First-principles data

Compound & System & Theory & Remark & Result \\
\hline
SiO2 on Si(001) under 1.5% biaxial tensile strain & Si atom (bonded to 3 Si at 2.37 to 2.48 Å; 2.1 Å from the defect's centre; 8.6 Å into the Si from the interface) at a Si vacancy (charge +1; spin moment 1 μB; 7.6 Å into the Si from the interface) in a stack & PBEsol ΔSCF on HSE06 geometries & atoms' shifts narrowly missed their lab check; one small model of the interface; the frozen core made Si's shifts 12% too large in test molecules & initial-state Si 2p binding energy shift relative to the same atom in the defect-free structure 0.84 eV; screening part of the defect-induced Si 2p core-level shift (same atom, with vs. without the defect) -0.43 eV \\
SiO2-on-Si3N4 structure & Si atom (bonded to 2 O at 1.64 to 1.65 Å, 1 N at 1.70 Å and 1 Si at 2.38 Å; 1.5 Å from the defect's centre; 0.4 Å into the amorphous SiO2 from the interface) at an O vacancy (charge -1; spin moment 1 μB; 0.4 Å into the amorphous SiO2 from the interface) in a stack & PBEsol ΔSCF on HSE06 geometries & atoms' shifts narrowly missed their lab check; one small model of the interface; the carrier is trapped on other atoms nearby; the frozen core made Si's shifts 12% too large in test molecules; includes this model's interface dipole & initial-state term of the Si 2p XPS chemical shift, measured from the mean peak position within the amorphous Si3N4 layer of the model without the defect -0.84 eV; Si 2p CLS, screening part (ref. mean line inside defect-free a-Si3N4) 0.08 eV \\